When the reaction C-H* + RuO4 → C-(RuO4·H)* on amorphous SiO2 with 4.1 Si-CH3 per nm² (1.45 nm² cell, gas at 10 Pa) is calculated with transition-state theory on HSE06-D3(BJ)//r2SCAN+rVV10 (remark: r2SCAN+rVV10 missed its lab check on sticking probabilities; a lower, reacted state exists; may include the release of crowding strain; one patch of a glass that a learned potential made; the slab may have a lower form), the Arrhenius activation energy of the reaction from the adsorbed state (250 °C) is 1.20 eV, the log10 of the rate constant of the reaction from the adsorbed state in s⁻¹ (250 °C) is 0.0, the log10 of the reverse rate constant in s⁻¹ (250 °C) is -10.6 and the log10 of the forward rate per site in s⁻¹, ignoring the reverse reaction (250 °C) is -5.8. We ran transition-state theory on HSE06-D3(BJ)//r2SCAN+rVV10 on the reaction O-H* + HfCp2Me2 → O-Hf(C5H5)2Me* + CH4 (HfCp2Me2 = bis(cyclopentadienyl)dimethylhafnium) at a full inhibitor layer of trimethoxy(propyl)silane (bound by Si(nPr)(OMe)3 + H* → SiC5H13O2* + CH4O; 2.5 per nm²), less one molecule per cell, on a-HfO₂ (6.7 OH/nm²) (1.19 nm² cell, gas at 10 Pa) (remark: not checked against measurements; one patch of a glass that a learned potential made; with estimated vibrations) and found that its Arrhenius activation energy of the reaction from the adsorbed state (250 °C) is 1.46 eV, its log10 of the rate constant of the reaction from the adsorbed state in s⁻¹ (250 °C) is -2.6, its log10 of the reverse rate constant in s⁻¹ (250 °C) is -8.3 and its log10 of the reaction probability per collision (250 °C) is -10.5. We ran transition-state theory on rev-vdW-DF2//r2SCAN+rVV10 on the reaction [C2H5O]* + Ru(dmbd)(CO)3 → [C2H5O]Ru(dmbd)(CO)2* + CO (Ru(dmbd)(CO)3 = tricarbonyl(2,3-dimethylbutadiene)ruthenium) at a full inhibitor layer of ethanol (bound by EtOH → C2H5O* + ½ H2; 5.7 per nm²), less one molecule per cell, on bare Ru(0001) slab (1.57 nm² cell, gas at 10 Pa) (remark: not checked against measurements; from a constrained structure, not a true saddle; the top may be a constrained point on the way into the layer; with estimated vibrations) and found that its Arrhenius activation energy of the reaction from the adsorbed state (250 °C) is 1.39 eV, its log10 of the rate constant of the reaction from the adsorbed state in s⁻¹ (250 °C) is -1.3, its log10 of the reverse rate constant in s⁻¹ (250 °C) is -6.4 and its log10 of the reaction probability per collision (250 °C) is -17.6. When the reaction [C4H10O3P]* + Mo(cht)(CO)3 → [C4H10O3P]Mo(cht)(CO)2* + CO (Mo(cht)(CO)3 = tricarbonyl(cycloheptatriene)molybdenum) at a full inhibitor layer of butylphosphonic acid (bound by BuPO3H2 + OH* → PC4H10O3* + H2O; 5.4 per nm²), less one molecule per cell, on amorphous Al2O3 with 7.2 OH per nm² (1.11 nm² cell, gas at 10 Pa) is calculated with transition-state theory on optB88-vdW//r2SCAN+rVV10 (remark: not checked against measurements; an unconfirmed saddle; one patch of a glass that a learned potential made; the reference layer relaxed to a lower form; the slab has a lower form; with estimated vibrations), the Arrhenius activation energy of the reaction from the adsorbed state (250 °C) is 2.21 eV, the log10 of the rate constant of the reaction from the adsorbed state in s⁻¹ (250 °C) is -9.5, the log10 of the reverse rate constant in s⁻¹ (250 °C) is 11.5 and the log10 of the reaction probability per collision (250 °C) is -19.3. We ran transition-state theory on optB88-vdW//r2SCAN+rVV10 on the reaction N-H* + Si(nPr)Cl3 → N-Si(nPr)Cl2* + HCl (Si(nPr)Cl3 = trichloro(propyl)silane) on amorphous Si3N4 with 4.3 NH2 and 4.3 NH per nm² (1.16 nm² cell, gas at 10 Pa) (remark: r2SCAN+rVV10 missed its lab check on sticking probabilities; its edge-sharing tetrahedra may be unusually reactive; one patch of a glass that a learned potential made; the slab has a lower form) and found that its Arrhenius activation energy of the reaction from the adsorbed state (250 °C) is 0.56 eV, its log10 of the rate constant of the reaction from the adsorbed state in s⁻¹ (250 °C) is 5.1, its log10 of the reverse rate constant in s⁻¹ (250 °C) is 8.4 and its log10 of the reaction probability per collision (250 °C) is -5.5. When the reaction aniline → NHPh* + H* (by N-H scission) on bare Cu(111) slab (0.88 nm² cell, gas at 10 Pa) is calculated with transition-state theory on rev-vdW-DF2//r2SCAN+rVV10 (remark: this method missed its lab check on sticking probabilities), the Arrhenius activation energy of the reaction from the adsorbed state (250 °C) is 1.15 eV, the log10 of the rate constant of the reaction from the adsorbed state in s⁻¹ (250 °C) is 1.4, the log10 of the reverse rate constant in s⁻¹ (250 °C) is 5.9 and the log10 of the reaction probability per collision (250 °C) is -8.5. When the reaction O-H* + HfCl4 → O-HfCl3* + HCl at a full inhibitor layer of trimethoxy(propyl)silane (bound by Si(nPr)(OMe)3 + H* → SiC5H13O2* + CH4O; 2.3 per nm²) on hydroxylated ZrO₂(1̄11) in the monoclinic phase, with 4.5 bridging OH/nm² (1.33 nm² cell, gas at 10 Pa) is calculated with transition-state theory on ωB97M-V//r2SCAN+rVV10 (remark: not checked against measurements; other bonds change too; with estimated vibrations), the Arrhenius activation energy of the reaction from the adsorbed state (250 °C) is 0.67 eV, the log10 of the rate constant of the reaction from the adsorbed state in s⁻¹ (250 °C) is 4.9, the log10 of the reverse rate constant in s⁻¹ (250 °C) is 10.8 and the log10 of the reaction probability per collision (250 °C) is -8.4. When the reaction O-H* + Mo(cht)(CO)3 → O-Mo(CO)3(cht·H)* (Mo(cht)(CO)3 = tricarbonyl(cycloheptatriene)molybdenum) on a-TiO₂ (4.1 OH/nm²) (1.46 nm² cell, gas at 10 Pa) is calculated with transition-state theory on HSE06-D3(BJ)//r2SCAN+rVV10 (remark: r2SCAN+rVV10 missed its lab check on sticking probabilities; one patch of a glass that a learned potential made), the Arrhenius activation energy of the reaction from the adsorbed state (250 °C) is 0.86 eV, the log10 of the rate constant of the reaction from the adsorbed state in s⁻¹ (250 °C) is 3.5, the log10 of the reverse rate constant in s⁻¹ (250 °C) is 6.8 and the log10 of the forward rate per site in s⁻¹, ignoring the reverse reaction (250 °C) is 0.2. When the reaction Hf(MeCp)2Me(OMe) → Hf(MeCp)2(OMe)* + Me* (Hf(MeCp)2Me(OMe) = methoxo(methyl)bis(methylcyclopentadienyl)hafnium) on bare Mo(110) (1.12 nm² cell, gas at 10 Pa) is calculated with transition-state theory on rev-vdW-DF2//r2SCAN+rVV10 (remark: this method missed its lab check on sticking probabilities; crowded by its periodic images; the adsorbed molecule has a nearly broken bond; with estimated vibrations), the Arrhenius activation energy of the reaction from the adsorbed state (250 °C) is 0.94 eV and the log10 of the rate constant of the reaction from the adsorbed state in s⁻¹ (250 °C) is 3.4. When the reaction Ru(EtCp)(dmpd) → Ru(EtCp)* + dmpd* (Ru(EtCp)(dmpd) = (2,4-dimethylpentadienyl)(ethylcyclopentadienyl)ruthenium) at a full inhibitor layer of aniline (bound by aniline → C6H6N* + ½ H2; 4.5 per nm²), less one molecule per cell, on bare TiN(100) (1.78 nm² cell, gas at 10 Pa) is calculated with transition-state theory on rev-vdW-DF2//r2SCAN+rVV10 (remark: not checked against measurements; a structure isn't fully relaxed; from a constrained structure, not a true saddle; its electronic state is in doubt; the inhibitors move aside, over an unknown barrier; with estimated vibrations), the Arrhenius activation energy of the reaction from the adsorbed state (250 °C) is 4.36 eV and the log10 of the rate constant of the reaction from the adsorbed state in s⁻¹ (250 °C) is -28.4. When the reaction O-H* + Ru(C6H6)(chd) → O-Ru(C6H6)(chd·H)* (Ru(C6H6)(chd) = (benzene)(1,3-cyclohexadiene)ruthenium) on a-Ta₂O₅ (4.7 OH/nm²) (1.27 nm² cell, gas at 10 Pa) is calculated with transition-state theory on optB88-vdW//r2SCAN+rVV10 (remark: r2SCAN+rVV10 missed its lab check on sticking probabilities; a lower path may exist; one patch of a glass that a learned potential made; the slab has a lower form), the Arrhenius activation energy of the reaction from the adsorbed state (250 °C) is 0.47 eV, the log10 of the rate constant of the reaction from the adsorbed state in s⁻¹ (250 °C) is 8.0 and the log10 of the forward rate per site in s⁻¹, ignoring the reverse reaction (250 °C) is 4.2. When the reaction C5H13O2Si* + H2O → C5H14O2Si + OH* at a full inhibitor layer of trimethoxy(propyl)silane (bound by Si(nPr)(OMe)3 → SiC5H13O2* + CH2O* + ½ H2; 2.0 per nm²) on bare W(110) (1.48 nm² cell, gas at 10 Pa) is calculated with transition-state theory on rev-vdW-DF2//r2SCAN+rVV10 (remark: r2SCAN+rVV10 missed its lab check on layers' densities and losses; a higher saddle may lie on the way; the reference surface relaxed to a lower form), the Arrhenius activation energy of the reaction from the adsorbed state (250 °C) is 0.15 eV, the log10 of the rate constant of the reaction from the adsorbed state in s⁻¹ (250 °C) is 12.0 and the log10 of the reaction probability per collision (250 °C) is -3.3.